Calculated properties

harmonic transition-state theory on RPBE//rev-vdW-DF2 run on reaction Mo((CH3)3CN)2(N(CH3)2)2* + H* → Mo((CH3)3CN)2(N(CH3)2)* + HN(CH3)2* on Mo(111) (remark: only an estimate, as no saddle converged) finished: log10 of the forward rate constant in s⁻¹ (200 °C, per site at unit coverages) = 13.0, log10 of the forward rate constant in s⁻¹ (300 °C, per site at unit coverages) = 13.1, log10 of the forward rate constant in s⁻¹ (400 °C, per site at unit coverages) = 13.1, log10 of the backward rate constant in s⁻¹ (300 °C, per site at unit coverages) = -7.7
r2SCAN+rVV10 run on magnesium-doped Hf0.5Zr0.5O2 in the polar Pca2_1 phase, Mg on 3.12% of cation sites with compensating V_O on 1.56% of O sites, (001) film, equibiaxial strain +1%, one SQS realization, cell contents Zr16Hf15MgO63 finished: effective coordination number of Mg = 5.3, mean bond length of Mg = 2.102 Å, effective coordination number of Hf = 6.7, mean bond length of Hf = 2.134 Å, effective coordination number of Zr = 6.6, mean bond length of Zr = 2.149 Å
RPBE on rescaled r2SCAN geometries run on molybdenum disilicide (MoSi2) (No. 139), freestanding (110) thin film (t = 0.68 nm), 3 ML thick (remark: this method missed its lab check on elements' work functions) finished: work function = 4.06 eV
LAK on r2SCAN geometries run on amorphous In-Zn mixed oxide with a molar In-to-Zn ratio of 1:5, Zn atom (bonded to 5 O; 3.90 Å from the defect) at an O vacancy (charge +2; the missing O was bonded to 2 In and 2 Zn; nearest metals In at 1.8 Å, Zn at 2.2 Å, Zn at 2.5 Å, In at 2.9 Å and Zn at 3.2 Å) (remark: such values missed their lab check; a learned potential made the glass) finished: quadrupole coupling C_Q of ⁶⁷Zn = -17.3 MHz
rev-vdW-DF2//r2SCAN+rVV10 run on amorphous Si3N4 with 4.3 NH2 and 4.3 NH per nm², reaction Ru(tmm)(CO)3 → Ru(tmm)(CO)2* + CO (Ru(tmm)(CO)3 = tricarbonyl(trimethylenemethane)ruthenium) at a full inhibitor layer of HCOOH (bound by HCOOH + NH2* → CHO2* + NH3; 4.3 per nm²), 1.16 nm² cell (remark: not checked against measurements; its edge-sharing tetrahedra may be unusually reactive; one patch of a glass that a learned potential made; the slab has a lower form) finished: reaction energy (from the separated reactants to the adsorbed products) = 0.69 eV, reaction energy (from the separated reactants to the separated products) = 0.99 eV
B2GP-PLYP-D3(BJ)//ωB97X-D3(BJ) run on dissociative attachment process e + SO2Cl2 → Cl + SO2Cl⁻ in the gas phase (remark: not checked against measurements) finished: thermochemical threshold energy at 0 K = -1.70 eV
DD-PBE0 on HSE06 geometries run on alpha-quartz silica (No. 154), N–Cu complex (N_O–Cu_i), charge +2, spin 1, about C1 symmetry, nucleus: Si with 3 O at 1.57 to 1.64 Å and 1 N at 1.77 Å, 1.77 Å from the atom with the most spin, mean of 2 alike finished: net spin on the atom (in its Voronoi cell) = -0.001 electrons
r2SCAN with HSE06 band edges run on indium gallium zinc oxide (ZnInGaO4) (No. 160), substitutional K impurity at the Ga site, under the most favourable growth conditions for the dopant, Δμ_K = -2.23 eV and Δμ_Ga = -3.76 eV relative to the elemental phases (remark: not converged with the cell's size; not checked against measurements) finished: formation energy with Fermi level at valence band top (charge -2) = 8.01 eV
PBEsol ΔSCF on r2SCAN+rVV10 geometries run on pristine ruthenium (0001) substrate, O atom (bonded to C, and to 3 Ru of the surface) of intact adsorbed acetone, adsorbed at an areal density of 0.99/nm² finished: core-level O 1s binding energy (from the Fermi level, calibrated to one measured line) = 531.79 eV
PBEsol on r2SCAN geometries run on TiN(001)/a-HfO2/a-SiO2/TiN(001) with 1.7 nm⁻² of excess O, mean line of the regular N atoms inside the electrode in a stack (remark: one small model of the interface) finished: standard deviation over atoms of the initial-state N 1s shift = 0.04 eV
HISS + transition-state theory with a kT/h prefactor run on an O vacancy near the interface of HfO2/SiO2 on Si0.75Ge0.25(001) strained to Si, 0.7 Å into the amorphous SiO2 from interface 1, the upper (001) face of Si0.75Ge0.25 against SiO2, total charge +1, reaction: among the atoms of Si-H-Si, a step that breaks Si-H and forms Si-Si and O-H (remark: one path at one site in one model; a more direct path may be much lower; the products have a lower arrangement; not checked against measurements) finished: log10 of the zero-point-corrected reverse rate per second (at 125 °C) = -4.2, log10 of the zero-point-corrected reverse rate per second (at 400 °C) = 3.0
rev-vdW-DF2 run on SiF adsorbed on Ni/Si-terminated NiSi(010) (axes b < a < c) (remark: this method missed its lab check) finished: formation energy (against HF(g), SiH4(g) and H2(g)) = -2.10 eV
CCSD(T)//ωB97X-D3(BJ) run on gas-phase dissociation GaH2(NHMe) → GaH(NHMe) + H (remark: not checked against measurements) finished: bond dissociation energy at 0 K = 3.51 eV
r2SCAN+rVV10 run on Pt4 cluster adsorbed on clean AlN(10-10), energetically preferred 3D or upright adsorption geometry finished: shortest Pt-Pt distance within the cluster = 2.49 Å, shortest distance to a surface N atom = 2.11 Å, net Bader charge on the cluster = -0.90 e, net Hirshfeld spin moment on the cluster = 1.8 μB, adhesion energy against the free cluster frozen in this shape (positive if bound) = 8.74 eV
r²SCAN run on scandium trialuminide (Al3Sc) (No. 221), ordered fcc (L1_2), tensile axis ∥ [100], σ_ij = 0 except for the axial component finished: transverse strain (along [010], at 1% tensile strain) = -0.2 %, transverse strain (along [010], at 2.5% tensile strain) = -0.4 %, transverse strain (along [010], at 5% tensile strain) = -0.7 %, transverse strain (along [010], at 7.5% tensile strain) = -1.0 %, transverse strain (along [010], at 10% tensile strain) = -1.3 %, transverse strain (along [010], at 12.5% tensile strain) = -1.7 %
HSE06 run on substitutional La at the Hf site in an amorphous HfO2 stack between TiN(001) electrodes with 5.2 extra O/nm², distance to the outermost electrode plane 5.8 Å, interface 1, in am-HfO2, coordination 7 O, sheet density 8.6×10¹³ cm⁻² (remark: one site in one model) finished: charge state at the electrode's Fermi level = -1 e, number of Bader electrons that the electrode gains from the defect = -0.32, length of the La atom's shortest bond, to O = 2.25 Å, Bader charge of the La atom = 2.17 e
r²SCAN run on amorphous In-Ga mixed oxide with a molar In-to-Ga ratio of 1:1, O atom (bonded to 1 In and 2 Ga at 1.88 to 2.14 Å), no defects, quench #2 (remark: such values missed their lab check; a learned potential made the glass) finished: quadrupole coupling C_Q of ¹⁷O = 4.65 MHz, field-gradient asymmetry η = 0.42
rev-vdW-DF2//r2SCAN+rVV10 run on hydroxylated (-111) surface of monoclinic HfO2, bearing 2.3 terminal and 2.3 bridging OH groups per square nanometre, reaction O-H* + HfI4 → O-HfI3* + HI (first ligand exchange), cell cross-section 1.31 nm² parallel to the surface (remark: r2SCAN+rVV10 missed its lab check on barriers; a higher saddle may lie on the way; a lower path may exist) finished: transition-state energy (relative to the separated reactants) = -1.35 eV, reverse barrier (from the adsorbed products) = 0.52 eV
r2SCAN ΔSCF run on diamond cubic Si (Fd-3m), Al on Si's site next to Sb on Si's site, charge 0, atom: Sb with 3 Si at 2.54 to 2.55 Å and 1 Al at 2.61 Å, part of the defect (remark: such values missed their lab check, which had only other elements; one k-point can split like atoms by about 0.3 eV) finished: core-level Sb 3d binding-energy shift (relative to Sb on Si's site at charge +1) = -0.66 eV, initial-state part of the Sb 3d shift (relative to Sb on Si's site at charge +1) = -0.69 eV, final-state (screening) part of the Sb 3d shift (relative to Sb on Si's site at charge +1) = 0.03 eV
optB88-vdW//r2SCAN+rVV10 run on amorphous Al2O3 with 7.2 OH per 100 Å² of surface, reaction Si(nPr)Cl3 → SiC3H7Cl2* + Cl* (Si(nPr)Cl3 = trichloro(propyl)silane), cell footprint 1.11 nm² (remark: not checked against measurements; one patch of a glass that a learned potential made; other bonds change too; the slab has a lower form) finished: reaction energy (from the separated reactants to the adsorbed products, with the surface annealed) = -1.67 eV
HSE06 (partly with r2SCAN force constants) + T-matrix and Boltzmann transport run on C (Fd-3m), interstitial B, charge -1, no free-carrier scattering (remark: the same calculation in r2SCAN missed its lab check on dopants that give free carriers; from a small supercell, whose images affect the defect strongly) finished: lattice thermal conductivity at 300 K (1e17 defects/cm³) = 2600 W/(m K), lattice thermal conductivity at 300 K (1e18 defects/cm³) = 2490 W/(m K), lattice thermal conductivity at 300 K (1e19 defects/cm³) = 1880 W/(m K), lattice thermal conductivity at 300 K (1e20 defects/cm³) = 907 W/(m K), lattice thermal conductivity at 300 K (1e21 defects/cm³) = 371 W/(m K)
ωB97X-D3(BJ) run on gaseous Li(OAc)⁺, doublet, cation of: (acetato)lithium finished: Hirshfeld charge on the Li atom = 0.72 e, Hirshfeld charge on the acetato ligand = 0.28 e, Hirshfeld spin population on the Li atom = 0.00, Hirshfeld spin population on the acetato ligand = 1
rev-vdW-DF2 run on sublimation Ga3(NMe2)3H6(s) → Ga3(NMe2)3H6(g), molecular solid, P21/c, 4 f.u. per primitive cell (remark: this method missed its lab check on differences between like compounds) finished: change in zero-point energy on sublimation = -1.0 kJ/mol
PBEsol on rescaled r2SCAN geometries run on titanium aluminide (TiAl) (No. 123), freestanding (001) thin film (t = 1.83 nm), indices of the four-atom cell, 9 atomic layers, both faces Al-terminated, 300 K, current along [100] (remark: not checked against measurements) finished: ballistic conductance per width = 16.5 G₀/nm, ballistic conductance per cross-sectional area = 0.702 ×10¹⁵ S/m², ratio to the bulk's ballistic conductance per area = 0.785, ratio to the bulk's conductivity (at the same constant relaxation time) = 0.689